{"compound": "Y4Ru2Au", "space_group": "R-3m", "method": "r2SCAN", "mean Bader charge (Y) [e]": 1.48, "mean Bader charge (Ru) [e]": -2.19, "mean Bader charge (Au) [e]": -1.55}
{"compound": "Bi2Cu2O2TeSe", "space_group": "P4mm", "method": "r2SCAN", "mean Bader charge (Bi) [e]": 1.72, "mean Bader charge (Cu) [e]": 0.32, "mean Bader charge (O) [e]": -1.24, "mean Bader charge (Te) [e]": -0.70, "mean Bader charge (Se) [e]": -0.90}
{"compound": "ZnAu2I4", "space_group": "I-42m", "method": "r²SCAN+rVV10", "mean Bader charge (Zn) [e]": 0.80, "mean Bader charge (Au) [e]": 0.01, "mean Bader charge (I) [e]": -0.21}
{"compound": "Zr2Ni4AlSi3", "space_group": "P-4m2", "method": "r2SCAN", "mean Bader charge (Zr) [e]": 1.71, "mean Bader charge (Ni) [e]": -1.26, "mean Bader charge (Al) [e]": 1.91, "mean Bader charge (Si) [e]": -0.09}
{"compound": "LaMgSn6", "space_group": "P4/mmm", "method": "r2SCAN", "mean Bader charge (La) [e]": 1.38, "mean Bader charge (Mg) [e]": 1.51, "mean Bader charge (Sn) [e]": -0.48}
{"compound": "BaSnSi2O6", "space_group": "Cmcm", "method": "r2SCAN", "mean Bader charge (Ba) [e]": 1.66, "mean Bader charge (Sn) [e]": 1.43, "mean Bader charge (Si) [e]": 3.33, "mean Bader charge (O) [e]": -1.63}
{"compound": "La3CuAu3", "space_group": "Imm2", "method": "r2SCAN", "mean Bader charge (La) [e]": 1.52, "mean Bader charge (Cu) [e]": -0.48, "mean Bader charge (Au) [e]": -1.36}
{"compound": "Sr2RhAu", "space_group": "Amm2", "method": "r2SCAN", "mean Bader charge (Sr) [e]": 1.30, "mean Bader charge (Rh) [e]": -1.34, "mean Bader charge (Au) [e]": -1.27}
{"compound": "AsSe5", "space_group": "Cm", "method": "r²SCAN+rVV10", "mean Bader charge (As) [e]": 0.56, "mean Bader charge (Se) [e]": -0.11}
{"compound": "KHgAsO4", "space_group": "I-4", "method": "r2SCAN", "mean Bader charge (K) [e]": 0.88, "mean Bader charge (Hg) [e]": 1.12, "mean Bader charge (As) [e]": 2.78, "mean Bader charge (O) [e]": -1.20}
{"compound": "ScZnAl", "space_group": "Imma", "method": "r2SCAN", "mean Bader charge (Sc) [e]": 1.40, "mean Bader charge (Zn) [e]": -1.21, "mean Bader charge (Al) [e]": -0.19}
{"compound": "Li3EuMnN3", "space_group": "R-3", "method": "r2SCAN", "mean Bader charge (Li) [e]": 0.86, "mean Bader charge (Eu) [e]": 1.51, "mean Bader charge (Mn) [e]": 1.15, "mean Bader charge (N) [e]": -1.75}
{"compound": "ordered Nb3W0.5Mo0.5", "space_group": "Amm2", "method": "r2SCAN", "mean Bader charge (Nb) [e]": 0.27, "mean Bader charge (W) [e]": -0.98, "mean Bader charge (Mo) [e]": -0.64}
{"compound": "BaPt2P3", "space_group": "P21/c", "method": "r2SCAN", "mean Bader charge (Ba) [e]": 1.45, "mean Bader charge (Pt) [e]": -0.46, "mean Bader charge (P) [e]": -0.18}
{"compound": "Sc6Ag5Zn", "space_group": "Cmmm", "method": "r2SCAN", "mean Bader charge (Sc) [e]": 1.53, "mean Bader charge (Ag) [e]": -1.57, "mean Bader charge (Zn) [e]": -1.34}
{"compound": "Y3Ir", "space_group": "Pnma", "method": "r2SCAN", "mean Bader charge (Y) [e]": 1.08, "mean Bader charge (Ir) [e]": -3.25}